DFT results

* zinc-blende ZnSe, point defect Sn<sub>Zn</sub>, charge 0, atom: Se with 3 Zn at 2.43 Å and 1 Sn at 2.82 Å, 2.8 Å from the defect: PBEsol ΔSCF on r²SCAN geometries (remark: such values missed their lab check, which had only other elements) binding-energy shift of the Se 3d photoemission peak from its position in the defect-free material -0.40 eV